First-principles data

Task: estimate the r2SCAN ΔSCF on r2SCAN+rVV10 geometries result for a surface Mo atom (bonded to 10 Mo, and to Al of the adsorbate; level with the adsorbate-free surface's top heavy atom) beside intact adsorbed AlHMe2 on bare Mo(110) surface (coverage 0.89 per nm²) (remark: its lab check passed, but had no case like this; partly dissociated, with a bond stretched by over 18%; at best metastable, as a reacted form is lower).
Answer: BE(Mo 3d5/2) relative to the Fermi edge with single-line experimental calibration 227.60 eV, Mo 3d5/2 binding energy shift relative to the substrate peak -0.30 eV, Mo 3d5/2 initial-state shift vs. the substrate line -0.21 eV and Mo 3d5/2 core-level shift from the substrate line (final-state part only) -0.09 eV

Task: estimate the PBEsol ΔSCF on r2SCAN+rVV10 geometries result for a Mo atom (bonded to 4 N, and to Ru of the surface) of intact adsorbed Mo(NtBu)2(NMe2)2 on bare Ru(0001) surface (coverage 0.63 per nm²) (remark: its lab check passed, but had no case like this; partly dissociated, with a bond stretched by over 18%; its calibration, in a metal, may not carry over; less sure for a transition metal in a compound).
Answer: BE(Mo 3d5/2) relative to the Fermi edge with single-line experimental calibration 228.67 eV

Task: estimate the r2SCAN ΔSCF on r2SCAN+rVV10 geometries result for a Mo atom (in C5MoO5; bonded to 4 C and O, and to 2 Pt of the surface) of reacted Mo(CO)6 (split into C5MoO5 (on Pt) and CO (on Pt)) on bare Pt(111) (coverage 0.94 per nm²) (remark: its lab check passed, but had no case like this; its calibration, in a metal, may not carry over; other products may be lower; less sure for a transition metal in a compound).
Answer: BE(Mo 3d5/2) relative to the Fermi edge with single-line experimental calibration 227.72 eV

Task: estimate the HSE06 ΔSCF on r2SCAN+rVV10 geometries result for a Mo atom (bonded to 2 O and 2 Cl, and to O of the surface) of intact adsorbed MoO2Cl2 on HfO₂(001) (monoclinic, aminated, 3.8 bridging NH₂ + 3.8 bridging OH per nm²) (coverage 0.95 per nm²) (remark: its lab check passed, but had no case like this; the surface is metastable, as it has a lower form; its calibration, in a metal, may not carry over; less sure, as electrons probably drifted into a level that the hole pulls down; functionals disagree widely; less sure for a transition metal in a compound).
Answer: Mo 3d5/2 core ionization energy (relative to the vacuum level of the surface with no adsorbate, calibrated using one experimental peak) 237.63 eV

Q: What does r2SCAN ΔSCF give for a Mo atom (bonded to 1 F at 2.14 Å and 9 Mo at 2.64 to 3.15 Å; bonded to the added F; in the electrode's outer plane) at interstitial F (1.7 Å into the amorphous SiO2 from the electrode's outer plane) in a stack of sandwich of non-crystalline SiO₂ between molybdenum (110) slabs enriched in oxygen by 1.8 atoms per nm² (remark: atoms' shifts narrowly missed their lab check; one small model of the interface; the stack has a lower, rebuilt form)?
A: The Mo 3d5/2 CEBE (zero at EF, scale calibrated to one measured line) is 228.07 eV and the Mo 3d core-electron binding energy (CEBE) minus its mean inside the electrode without the defect is 0.00 eV.

Q: What does PBEsol ΔSCF on r2SCAN+rVV10 geometries give for a Mo atom (in F5Mo; bonded to 5 F, and to O of the surface) of reacted MoF6 (split into F5MoO (with O from the slab, on In) and F (on In)) on hydroxylated cubic bixbyite In₂O₃(111) (3.4 bridging OH/nm²) (coverage 0.56 per nm²) (remark: its lab check passed, but had no case like this; its calibration, in a metal, may not carry over; other products may be lower; less sure, as electrons probably drifted into a level that the hole pulls down; functionals disagree widely; less sure for a transition metal in a compound)?
A: The Mo 3d5/2 core ionization energy (relative to the vacuum level of the surface with no adsorbate, calibrated using one experimental peak) is 237.39 eV.

Task: estimate the PBEsol ΔSCF on r2SCAN+rVV10 geometries result for a Mo atom (in C6MoO5; bonded to 6 C) of reacted Mo(CO)6 (split into C6MoO5 (on Si and Ti) and O (on Si and Ti)) on bare TiSi₂ (001) substrate (C54 phase) (coverage 0.64 per nm²) (remark: its lab check passed, but had no case like this; the thin slab distorts; the surface is metastable, as it has a lower form; its calibration, in a metal, may not carry over; other products may be lower; less sure for a transition metal in a compound).
Answer: BE(Mo 3d5/2) relative to the Fermi edge with single-line experimental calibration 228.18 eV

Task: estimate the HSE06 ΔSCF on r2SCAN+rVV10 geometries result for a Mo atom (bonded to 6 C) of intact adsorbed Mo(CO)6 on hydroxyl-terminated wurtzite ZnO(0001) with bridging OH at a surface density of 5.6 nm⁻² (coverage 0.92 per nm²) (remark: its lab check passed, but had no case like this; the slab has an unscreened polarization field; the slab's own field lowers the top's lines by roughly 0.2 eV against the substrate's; its calibration, in a metal, may not carry over; a bond of the surface opens; less sure for a transition metal in a compound).
Answer: Mo 3d5/2 core ionization energy (relative to the vacuum level of the surface with no adsorbate, calibrated using one experimental peak) 231.08 eV